Compound & Symmetry & System & Method & Remark & Theoretical E_gap [eV] \\
\hline
V2WSi3Ge3 & C2 & - & HSE06 & - & 0.00 \\
SnZnSe2 & P6_3mc & - & HSE06+D3(BJ) & - & 1.10 \\
AgAl & C2/m & (100) surface, 12.2 Å film & HSEsol & - & 0.00 \\
YbTl3 & - & (111)-oriented film, approximately 8 Å thick, with Pb on the outermost Tl sites & HSEsol & 4f levels left out & 0.00 \\
Pd3Se2 & R32 & (0001) surface, 7.8 Å film & HSE06 & - & 0.00 \\
SiSn & Pnnm & (110) surface, 9.8 Å film, hydrogen-capped & HSE06 & - & 1.59 \\
Mn2CuAs2O8 & P-1 & (001) face, 18.5 Å thin film & r²SCAN & doubtful: the gap is so narrow that the bands may be crossed or inverted & 0.08 \\
CrRu2Pt3 & Amm2 & - & LDA & - & 0.00 \\
HgGa4As4S & R3m & (11-20) face, 8.0 Å thin film & HSE06 & - & 2.00 \\
In3Ga3N5As & Cm & - & mBEEF & - & 0.00 \\
Zr3TiTa6Si8 & P1 & - & HSE06 & - & 0.00 \\
Zr3In & - & (0001)-oriented film, approximately 10 Å thick, with Pb on the outermost In sites & r²SCAN & - & 0.00 \\
ZnCdHg8S4Se6 & C222 & - & MN15 & - & 1.24 \\
HgZn4STe4 & R3m & - & HSE06 & - & 0.70 \\
K2PdTe2 & Immm & (100) face, 12.0 Å thin film & HSE06 & - & 0.00 \\
Pb4CdTe5 & C2/m & (100) face, 11.6 Å thin film & r²SCAN & - & 0.67 \\